Compound	System	Theory	Average bond length for the stretching mode [Å]
H-terminated Si(110) (apart from the reaction site)	band of the Si-H stretch of SiH bonded to three Si (2 modes per cell) beside the reacting site before the step PH3(g) → PH2* + H* (at two bonded surface atoms (bare Si and bare Si)), 1.3 nm² cell	DFT-PBEsol	1.509